monoclinic Li2CuO3 (lithium copper oxide) [C2/m, No. 12] by r2SCAN meta-GGA => formation energy from the elements -1.31 eV per atom
rhombohedral Be2NiO4 (beryllium nickel oxide) [R-3m, No. 166] by r2SCAN+rVV10 => B0 104 GPa